K5LiSb2 (R-3m); r2SCAN; shear modulus (Hill average): 5.47 GPa; Young's modulus (Hill average): 14.56 GPa; elastic constant C11: 30.06 GPa; elastic constant C12: 12.01 GPa; elastic constant C13: 2.65 GPa; elastic constant C33: 34.39 GPa
Hf5TaRu6 (Immm); PET-MAD-S 1.6 (machine-learned potential); shear modulus (Hill average): 81.38 GPa; Young's modulus (Hill average): 207.8 GPa; Poisson's ratio (Hill average): 0.277; longitudinal speed of sound in a polycrystal: 4.367 km/s; transverse speed of sound in a polycrystal: 2.426 km/s; elastic Debye temperature: 314.0 K
HgIn₄P₄S (R3m, No. 160); PET-MAD-S 1.6 (machine-learned potential); shear modulus (Hill average): 26.98 GPa; Young's modulus (Hill average): 70.78 GPa; elastic constant C11: 104.0 GPa; elastic constant C12: 42.88 GPa; elastic constant C13: 38.30 GPa; elastic constant C33: 116.9 GPa
HgZnSe2 (Pmn21); r2SCAN; shear modulus (Hill average): 20.27 GPa; Young's modulus (Hill average): 54.26 GPa; Poisson's ratio (Hill average): 0.339; longitudinal speed of sound in a polycrystal: 3.494 km/s; transverse speed of sound in a polycrystal: 1.726 km/s; elastic Debye temperature: 195.1 K
Sc₂InS (R3m, No. 160); MACE-MPA-0 (machine-learned potential); shear modulus (Hill average): 37.18 GPa; Young's modulus (Hill average): 94.09 GPa; elastic constant C11: 108.1 GPa; elastic constant C12: 44.91 GPa; elastic constant C13: 43.85 GPa; elastic constant C33: 120.0 GPa
BaPbTaNbO6 (I4/mmm); MACE-MPA-0 (machine-learned potential); shear modulus (Hill average): 58.99 GPa; Young's modulus (Hill average): 158.2 GPa; highest zone-centre vibration of the computed cell: 607.0 cm⁻¹; energy of mixing from BaPbTa2O6 and BaPbNb2O6 in the P4/mmm structure: -7.661 meV/atom; Poisson's ratio (Hill average): 0.341; longitudinal speed of sound in a polycrystal: 5.391 km/s
Sc₂AlN₃ (C2/m, No. 12); HSE06; shear modulus (Hill average): 162.2 GPa; Young's modulus (Hill average): 393.9 GPa; Poisson's ratio (Hill average): 0.214; longitudinal speed of sound in a polycrystal: 10.22 km/s; transverse speed of sound in a polycrystal: 6.165 km/s; elastic Debye temperature: 932.6 K
ordered CdS₀.₂₅Se₀.₅Te₀.₂₅ (Amm2, No. 38); PET-OMAD-S (machine-learned potential); shear modulus (Hill average): 14.09 GPa; Young's modulus (Hill average): 38.60 GPa; Poisson's ratio (Hill average): 0.370; longitudinal speed of sound in a polycrystal: 3.504 km/s; transverse speed of sound in a polycrystal: 1.593 km/s; elastic Debye temperature: 174.7 K
Nb₃Hg₂ (I4/mmm, No. 139); PET-MAD-S 1.6 (machine-learned potential); shear modulus (Hill average): 31.72 GPa; Young's modulus (Hill average): 87.45 GPa; Poisson's ratio (Hill average): 0.379; longitudinal speed of sound in a polycrystal: 3.708 km/s; transverse speed of sound in a polycrystal: 1.640 km/s; elastic Debye temperature: 206.0 K
RaSr2F6 (I4/mmm); PBEsol; shear modulus (Hill average): 29.13 GPa; Young's modulus (Hill average): 76.14 GPa; elastic constant C11: 99.50 GPa; elastic constant C12: 47.65 GPa; elastic constant C13: 45.42 GPa
MgAg₂SiTe₃S (Cm, No. 8); PBEsol; shear modulus (Hill average): 14.50 GPa; Young's modulus (Hill average): 39.62 GPa; highest zone-centre vibration of the computed cell: 437.9 cm⁻¹; energy of mixing from MgAg2SiTe4 and MgAg2SiS4 in the I-42m structure: 18.41 meV/atom; Poisson's ratio (Hill average): 0.366; longitudinal speed of sound in a polycrystal: 3.661 km/s
MgPb₂SnSe₄ (C2/m, No. 12); PBEsol; shear modulus (Hill average): 28.40 GPa; Young's modulus (Hill average): 72.76 GPa; Poisson's ratio (Hill average): 0.281; longitudinal speed of sound in a polycrystal: 3.653 km/s; transverse speed of sound in a polycrystal: 2.016 km/s